First-principles data

Crystal & Space group & Case & Theory & Remark & Surface energy γ [J m⁻²] \\
\hline
KSbB2O6 & Cc & (31-2) surface & DFT (r2SCAN) & - & 0.91 \\
RbPb2F5 & I4/mcm & (100) surface & r2SCAN+rVV10 & - & 0.28 \\
AgTaF6 (silver tantalum fluoride) & No. 132 & (1 1 0) slab & r2SCAN+rVV10 & - & 0.31 \\
B1 LaTe & - & (1 0 0) slab & DFT (r2SCAN) & - & 0.42 \\
LiFeAlH6 (lithium iron aluminum hydride) & No. 146 & (2-1-13) slab, no spin & DFT (r2SCAN) & - & 0.44 \\
Co7Zn intermetallic & No. 187 & (20-21) slab & DFT (r2SCAN) & - & 2.29 \\
PdSeI2 & P-1 & (1-10) surface & r2SCAN+rVV10 & - & 0.18 \\
BaAl4O7 (barium aluminum oxide) & No. 15 & (0 0 1) slab & DFT (r2SCAN) & - & 1.34 \\
Zr5TiN6 & P63/mcm & (21-30) surface & DFT (r2SCAN) & - & 2.20 \\
As4S5 & No. 11 & (1 0 -1) slab & r2SCAN+rVV10 & - & 0.14 \\
ScMn6GaGe5 & P-6m2 & (0001) surface & DFT (r2SCAN) & - & 1.48 \\
LaWN3 (lanthanum tungsten nitride) & No. 161 & (11-20) slab & DFT (r2SCAN) & - & 1.43 \\
RaSrNI & R-3m & (01-15) surface & r2SCAN+rVV10 & may be polar & 0.47 \\
Rb2Mg3H8 (rubidium magnesium hydride) & No. 12 & (1 1 0) slab & DFT (r2SCAN) & - & 0.25 \\
Pd2SeI2 & I41/amd & (112) surface & r2SCAN+rVV10 & - & 0.46 \\
wurtzite-derived BeSiN2 & - & (0 1 0) slab & r2SCAN+rVV10 & - & 2.81 \\
FeB-type ThSi & - & (0 0 1) slab & DFT (r2SCAN) & - & 1.13 \\
Al2CS & I-42d & (112) surface & r2SCAN+rVV10 & may be polar & 2.34 \\
MnPd3O8 (manganese palladium oxide) & No. 10 & (1 0 -1) slab & DFT (r2SCAN) & - & 1.19 \\
K2WSe4 (potassium tungsten selenide) & No. 62 & (1 1 1) slab & r2SCAN+rVV10 & - & 0.24 \\
La3YO6 (lanthanum yttrium oxide) & No. 148 & (21-34) slab & DFT (r2SCAN) & - & 0.98 \\
HgCdO2 (mercury cadmium oxide) & No. 12 & (1 1 -1) slab & r2SCAN+rVV10 & - & 0.63 \\
FeSbO3 & No. 62 & (0 0 1) slab & r2SCAN+U & - & 0.20 \\
Hf3V2Ga6 intermetallic & No. 59 & (0 1 0) slab & DFT (r2SCAN) & - & 1.87 \\